Computed values

α-cristobalite SiO2(101) surface with 4.9 single silanol groups per nm², band of the bend of OH bonded to Si (mixed with the Si-O stretch of OH bonded to Si; motion of the slab's own bonds; the lower in wavenumber of 2 such; one mode per cell) at the reacting site before the step Hf-O-H* + SiMe3(NMe2) → Hf-O-SiMe3* + HNMe2 (earlier: HfCl4 binds at O-H and loses Cl as HCl, then H2O replaces the grafted group's Cl with OH, releasing HCl (three times)), lateral cell size 1.6 nm² by PBEsol (remark: such values missed their lab check in r2SCAN+rVV10) → band position (harmonic approximation) 990 cm-1
amorphous InGaZnO4 slab bearing 6.9 OH per square nanometer of surface, band of the bend of OH bonded to Ga and In (the 5th highest in wavenumber of 5 such; one mode per cell) at the reacting site after the step O-SiH2(NEt2)* + H2O → O-SiH2(OH)* + HNEt2 (earlier: SiH2(NEt2)2 binds at O-H and loses NEt2 as HNEt2), lateral cell size 1.2 nm² by rev-vdW-DF2 (remark: such values missed their lab check in r2SCAN+rVV10; one small patch, and a learned potential made the glass; the product may have lower forms) → band position (harmonic approximation) 431 cm-1
otherwise H-terminated Si(001)-2×1, band of the antisymmetric deformation of GeH3 bonded to Ge (2 modes per cell) at the reacting site after the step Ge2H6(g) → Ge2H5* + H* (at the two atoms of one dimer (bare Si and bare Ge)), lateral cell size 2.4 nm² by r²SCAN+rVV10 (remark: the product may have lower forms) → ω_harm (intensity-weighted mean) 879 cm-1, harmonic wavenumber with deuterium substituted for hydrogen 624 cm-1
adsorbate-free Ru(0001), band of the in-plane vibration of H bonded to three Ru (the lower in wavenumber of 2 such; one mode per cell) at the reacting site after the step SiHMe3 → SiMe3* + H*, lateral cell size 1.0 nm² by PBEsol (remark: such values missed their lab check in r2SCAN+rVV10; the product may have lower forms) → band position (harmonic approximation) 808 cm-1